First-principles data

## cyclo[C(C(CH2)(CH3))CHCHC(CH2)CHCH]* + O* → cyclo[C(C(CH)(CH3))CHCHC(CH2)CHCH]* + OH* on Ru(0001)
rev-vdW-DF2 results
breaking C-H bond distance at the TS: 1.45 angstrom
H–O distance in the transition state, forming bond: 1.28 angstrom
rigid-slab imaginary frequency at the first-order saddle point, given as a positive number: 1615 cm-1
q_Bader(ads) at the TS: -1.47 e
zero-point vibrational energy correction to the forward reaction barrier: -0.13 eV